With LDA, we obtain for NaBrCl2 (space group R-3m, rhombohedral) an E_form of -1.05 eV/atom.